[RPBE//rev-vdW-DF2] Ru(CH2CHCHCH2)(PhEt) adsorbed on Ru(0001) precovered with 0.6 PhEt per nm², 1.59 nm² cell, PhEt: ethylbenzene (remark: the same calculation in rev-vdW-DF2 missed its lab check on clean surfaces; a bond is so stretched that an adsorbate may be little more than its pieces): adsorption energy (negative values indicate binding) = -0.29 eV, E_ads − E_ads(clean surface), positive if weaker = 0.45 eV
[ωB97M-V//r2SCAN+rVV10] NH2* on rutile GeO2(110) fluorinated with 5.6 on-top and 5.6 bridging F per nm², associative (non-dissociative) adsorption at 0.93 nm⁻² (remark: not checked against measurements; depends on the slab's thickness): E_ads (negative for stable adsorption) = -0.29 eV
[rev-vdW-DF2] RhCl3 adsorbed on the Rh(111) surface precovered with 5.0 × 10^14 C2H5/cm², cell cross-section 1.01 nm^2 (remark: this method missed its lab check on clean surfaces; an adsorbed state may be short-lived; it may split as it lands): adsorption energy (negative values indicate binding) = -3.81 eV, E_ads − E_ads(clean surface), positive if weaker = 1.11 eV
[HSE06-D3//r2SCAN+rVV10] SiMe3(NHSiMe3) adsorbed on bare β-Si3N4(0001), associative (non-dissociative) adsorption at 0.67 nm⁻² (remark: not checked against measurements; the surface is metastable, as it has a lower form; at best metastable, as a reacted form is lower in r2SCAN+rVV10): E_ads (negative for stable adsorption) = -2.41 eV
[r2SCAN+rVV10//rev-vdW-DF2] CH3 surface species on a NiAl(100) slab with aluminum termination (remark: the same calculation in rev-vdW-DF2 missed its lab check): adsorption energy (negative values indicate binding) = -2.61 eV, formation energy referenced to gas-phase CH4 and H2 = -0.27 eV
[r2SCAN+rVV10//rev-vdW-DF2] SiF3CH3 adsorbed on Si-terminated ZrSi2(021) (axes c < a < b) (remark: the same calculation in rev-vdW-DF2 missed its lab check): adsorption energy (negative values indicate binding) = -0.32 eV, formation energy relative to CH4(g), SiH4(g), HF(g) and H2(g) = -4.44 eV
[r2SCAN+rVV10//rev-vdW-DF2] SiCl4 adsorbed on Co/Si-terminated CoSi(100) precovered with 3.2 Me-amd per nm², 1.56 nm² cell, Me-amd: N,N'-dimethylacetamidinate (remark: the same calculation in rev-vdW-DF2 missed its lab check on clean surfaces; the layer has a lower arrangement that the search missed; the slab's lower magnetic state isn't used): adsorption energy (negative values indicate binding) = -0.52 eV
[RPBE-D3//r2SCAN+rVV10] HCOOH adsorbed on hydroxylated bixbyite In2O3(111) with 3.4 × 10¹⁴ bridging OH per cm², associative (non-dissociative) adsorption at 0.56 nm⁻² (remark: not checked against measurements; at best metastable, as a reacted form is lower in r2SCAN+rVV10): E_ads (negative for stable adsorption) = -0.39 eV
[RPBE//rev-vdW-DF2] atomic Cl on Ni–Si-terminated NiSi(111) in the presence of 5.2 adsorbed CH3 per nm², cell cross-section 1.16 nm^2 (remark: the same calculation in rev-vdW-DF2 missed its lab check on clean surfaces): adsorption energy (negative values indicate binding) = -2.48 eV, E_ads − E_ads(clean surface), positive if weaker = 0.97 eV
[ωB97M-V//r2SCAN+rVV10] AsH3 adsorption on clean P6_3mc ZnO(10-10), associative (non-dissociative) adsorption at 0.75 nm⁻² (remark: not checked against measurements): E_ads (negative for stable adsorption) = -0.84 eV
[RPBE-D3//r2SCAN+rVV10] pyridine adsorbed on GaN(10-10), with one F on each top Ga and one H on each top N, associative (non-dissociative) adsorption at 1.01 nm⁻² (remark: not checked against measurements): E_ads (negative for stable adsorption) = -0.69 eV
[ωB97M-V//r2SCAN+rVV10] atomic N adsorbed on AlN(10-10), with one NH2 on each top Al and one H on each top N, coverage 1.08 per nm² (remark: not checked against measurements; at best metastable, as a reacted form is lower in r2SCAN+rVV10): E_ads (negative for stable adsorption) = -0.12 eV, adsorption energy per half N2 molecule consumed, free N2 as reference = 4.89 eV